When the band of the antisymmetric C-H stretch of CH3 bonded to Hf (2 modes per cell) at the reacting site after the step O-H* + Hf(MeCp)2Me(OMe) → O-Hf(MeCp)Me(OMe)* + MeCpH on hydroxylated α-cristobalite SiO₂(101) (single silanols, 4.9 OH/nm²) (simulation cell of 1.6 nm²) is calculated with r2SCAN+rVV10 (remark: the product may have lower forms), the average interatomic distance in the bonds that stretch is 1.097 Å and the Cartesian interatomic force constant along the bond is 29.5 eV/Å².